At the r2SCAN level, CuGa$_2$O$_{10}$Se$_3$ (Pmna) shows an energy above the hull (EAH) of 11 meV atom⁻¹, an E$_{coh}$ of 4.04 eV atom⁻¹ and a density of 4.71 g/cm³. According to r2SCAN+rVV10 with HSE06 band edges, interstitial Al in AlAuTe$_2$ (Ibam) (remark: further charges may be stable) has an E$_{ZPL}$ (electron capture, initial charge +2) of 0.88 eV, a lattice reorganization energy λ (e⁻ capture, initial q = +2) of 0.11 eV, an average phonon energy ⟨ħω⟩ for electron trapping at a defect of charge +2 of 18 meV, a Huang–Rhys factor S (lower bound, electron capture, q = +2) of 6.0, a classical barrier for nonradiative electron capture in the +2 charge state of 1.33 eV and a free-to-bound emission peak (radiative electron capture, initial q = +2) of 0.77 eV. According to r2SCAN+rVV10, C$_8$H$_5$CuN$_7$O$_2$ (P$\bar{1}$) has a formation energy of 0.02 eV atom⁻¹. According to r2SCAN+rVV10, BrCr$_2$ISe$_2$ (Pmm2) has a magnitude of m$_s$(Cr) with SOC of 2.92 μB, a magnitude of m$_s$(Se) with SOC of 0.15 μB and a net spin magnetisation including spin-orbit coupling of 6.01 μB per formula unit.